According to r²SCAN, Hf on Ga's site next to In on Ga's site in β-Ga2O3 in C2/m (charge +1, on the Ga site with 6 O at 1.94 to 2.07 Å, atom: In with 6 O at 2.06 to 2.23 Å, part of the defect) has a ground-state Bader charge of In of 1.97 e.
According to r²SCAN, In on Ga's site next to Sn on Ga's site in wurtzite GaN in P63mc (charge +1, atom: In with 4 N at 2.09 to 2.13 Å, part of the defect) has a ground-state Bader charge of In of 1.55 e.
According to r²SCAN, an additional indium atom in the amorphous TiSi matrix (largest interstitial voids as initial sites, relaxed, arithmetic mean over sites) (remark: a learned potential made the glass) has an atoms-in-molecules (AIM) charge on In at the saddle of the easiest diffusion jump of -0.39 e, an In Bader volume in the transition state for the lowest-barrier migration hop of 21.3 Å3, a magnetic moment of In at the saddle point of the lowest-barrier hop of 0 μB and a distance from In to its nearest atom at the easiest hop's saddle of 2.60 angstrom.
At the r²SCAN on r²SCAN+rVV10 geometries level, an In atom (bonded to 6 O, and to O of the surface) of intact adsorbed In(acac)3 on α-Al2O3 (0001) (hydroxylated, bridging OH: 15.3 nm⁻²) (areal coverage of 0.73 per square nanometer) shows a ground-state Bader charge of In of 2.08 e, a Q_Bader of In (final state, incl. core-hole charge) of 2.52 e and a ΔN_Bader of the adsorbate (core-hole state minus ground state, overestimates charge transfer) of 0.16.